Computed values

compound	space group	system	theory	remark	result
an adlayer of NH on Rh(100)	-	1.16 nm² cell	r2SCAN+rVV10//rev-vdW-DF2	lies above a mixture of thinner and denser layers in rev-vdW-DF2	adlayer formation energy per adsorbate at 8.6/nm², with gaseous NH3 and H2 as reference states 0.00 eV
the reaction Ru(C6H6)(chd)* + O* → Ru(chd)* + cyclo[CH(O)CHCHCHCHCH]* on Ru(0001) precovered with 5.0 O per nm²	-	1.59 nm² cell, chd: 1,3-cyclohexadiene	optB88-vdW//rev-vdW-DF2	the same calculation in rev-vdW-DF2 missed its lab check on clean surfaces' barriers; only an estimate, as no saddle converged	energy barrier measured from the isolated adsorbed reactants 1.13 eV
single B adatom on the Ir(100) surface	-	-	RPBE	not checked against measurements	adsorption energy referenced to the isolated gas-phase atom (negative if bound) -7.252 eV
amorphous In-Ga oxide (In:Ga = 1:1)	-	In atom (bonded to 5 O; 3.73 Å from the defect) at an O vacancy holding one H (charge -1; as H on metal; the missing O was bonded to 2 In and 1 Ga; nearest metals Ga at 1.5 Å, In at 1.8 Å, In at 2.3 Å, Ga at 3.0 Å and Ga at 3.3 Å)	DFT-r2SCAN	such values missed their lab check, which had only other elements; a learned potential made the glass; it may ionize in a larger cell; metals trap two of the electrons, and in HSE06 such forms are almost never as stable as charge +1	QCC C_Q for In-115 233 MHz; asymmetry ηQ of the quadrupole coupling tensor 0.62
third transition state in the aqueous cleavage of the W-O bond of WO2(OH)-OWO2OH (a cluster model of WO3) by acetic acid	-	3 further explicit waters, etchant at 1 mol/L, a path on which the metal first binds the new group; at this point: W-O breaks	ωB97M-V/SMD//B3LYP-D4	-	IAO atomic charge at the W centre 2.10 e; q_IAO(leaving O) -0.82 e
RuO2/o-Hf0.5Zr0.5O2/RuO2 stack in short circuit ((001)-oriented Pca2_1 film, O-terminated (100) electrodes)	-	8 cation planes thick, ordered alloy, rutile RuO2 strained to fit the film, abrupt single-domain model, polarization counted from cubic fluorite, with 1/2 O removed and 1/2 F added for each outermost cation at its top interface, polarized toward the top interface	TASK on r2SCAN+rVV10 geometries	not checked against measurements; an electrode reconstructed	Ez in the film (+z along the out-of-plane polarization) -8.7 MV/cm
monoclinic HfO2	P2_1/c, monoclinic	substitutional carbon on the oxygen site next to substitutional tantalum on the hafnium site, charge -1, on the O site with 4 Hf at 2.14 to 2.25 Å, atom: Ta with 1 C at 1.96 Å and 6 O at 2.02 to 2.28 Å, part of the defect	r2SCAN ΔSCF	such values missed their lab check, which had only other elements; the frozen core may make Ta's shifts 10 to 20% too large	ΔEB(Ta 4f) relative to Ta_Hf (q = +1) -2.12 eV; Ta 4f initial-state CLS vs. Ta_Hf (q = +1) -1.79 eV; final-state relaxation contribution to the Ta 4f BE shift (reference: Ta on the Hf sublattice at charge +1) -0.33 eV
scission of the Si–Si bond in the Si native oxide model cluster SiH(OSiH3)(SiH3)-SiH3 by aqueous NH2O⁻	-	associative pathway, 3 additional explicit waters, etchant concentration 1 mol/L	r2SCAN-D4/SMD//B3LYP-D4	this method missed its lab check; the change with temperature is unreliable	common logarithm of the transition-state theory (TST) rate per bond per second in 1 molar etchant at 80 °C 4.9
AlN	-	substitutional mercury on the aluminum site, +1 charge state, spin-1, near-Cs symmetry	DFT-HSE06	-	total aluminum spin population 0.01 electrons; total mercury spin population 0.17 electrons; total nitrogen spin population 1.82 electrons
MgO	Fm-3m	Sn on Mg's site, charge +1, spin 1/2, about Oh symmetry, nucleus: O with 5 Mg at 2.07 to 2.16 Å and 1 Sn at 2.18 Å, 2.18 Å from the atom with the most spin, mean of 6 alike	PBEsol on HSE06 geometries	this charge is never the stable one	isotropic ¹⁷O HFCC -107 MHz; anisotropic ¹⁷O hyperfine coupling constant b (A∥ = a + 2b) -12.8 MHz; quadrupolar coupling constant χ of oxygen-17 -1.77 MHz; integrated spin magnetization in the atom's Voronoi volume 0.089 electrons
reaction SiN(C(CH3)(NCH(CH3)2))(CH(CH3)2)* → iPr-amd* + Si* on Ni/Si-terminated NiSi(010) (axes b < a < c)	-	iPr-amd: N,N'-diisopropylacetamidinate	rev-vdW-DF2	not checked against measurements; the surface itself rearranges	reaction energy with each species adsorbed separately -0.24 eV
W2C	P-31m, trigonal	yttrium diffusion by exchange with a vacancy, occupying the W lattice site, associated with a missing W atom	optB86b-vdW on r2SCAN geometries	the same calculation in r2SCAN missed its lab check	diffusion activation energy at constant vacancy concentration 2.88 eV
amorphous indium gallium zinc oxide with an atomic ratio of In:Ga:Zn = 1:1:4	-	Zn atom (bonded to 4 O; 2.79 Å from the defect) at interstitial H (charge -1; as a hydroxyl; nearest metals Zn at 2.4 Å, Ga at 2.6 Å, Zn at 2.6 Å, Ga at 2.7 Å and Zn at 2.8 Å)	LAK on r2SCAN geometries	such values missed their lab check; a learned potential made the glass; the structure isn't a minimum in HSE06; it may ionize in a larger cell; metals trap two of the electrons, and in HSE06 such forms are almost never as stable as charge +1; includes a lasting rearrangement of the glass	⁶⁷Zn quadrupolar coupling constant C_Q 39.5 MHz
4H-SiC	P63mc	Mg on Si's site next to Ti on Si's site, 4H polytype, charge -1, C1 symmetry, local vibrational mode: the 3rd highest of 4, mostly of atoms other than the defect's Mg, in a phonon gap	HSE06 at r2SCAN's lattice	its lab check passed, but had no case like this	harm. freq. 675 cm^-1
A-La2O3	-	substitutional germanium on the lanthanum site next to interstitial oxygen, charge -1, C1 but nearly Cs symmetry, local vibrational mode: the highest of 5, mainly a stretch of Ge-O	HSE06 at r2SCAN's lattice	its lab check passed, but had no case like this; the structure may be metastable in r2SCAN; the structure changed as it relaxed	harm. freq. 786 cm^-1
Mo	Im-3m, cubic	(100) cleavage through a layer of substitutional Ti on Mo sites, Γ_Ti = 2.52 nm⁻² (1 per 4 primitive 2D cells), cell charge q = 0, cleaved between atomic planes spaced by 1.58 Å	DFT-r2SCAN	r2SCAN probably overstates the clean faces' magnetism	maximum atomic moment m_max at a rigid cleavage opening of 2.2 Å 0.93 μB; maximum local magnetic moment at large rigid separation 1.16 μB